1. 0.25 ML O(hcp)/Ru(0001)-(2×2), surface Ru atom (bonded to O and 9 Ru, and to C of the adsorbate; 1.1 Å below the adsorbate-free surface's top heavy atom; one of 2 alike) beside intact adsorbed CF2, adsorbed at an areal density of 0.99/nm²: PBEsol ΔSCF on r²SCAN+rVV10 geometries (remark: its lab check passed, but had no case like this; at best metastable, as a reacted form is lower) core-level Ru 3d5/2 binding energy (from the Fermi level, calibrated to one measured line) 280.06 eV, core-level Ru 3d5/2 binding-energy shift (relative to the substrate's own line) 0.07 eV